DFT results

formula, case, functional, largest Ba–ligand distance in the first coordination shell [Å], perpendicular strain ε_⊥ along the (001) normal [%]
orthorhombic BaTiO3, +1% biaxial strain in the (001) plane, GGA-PBEsol, 2.903, -0.489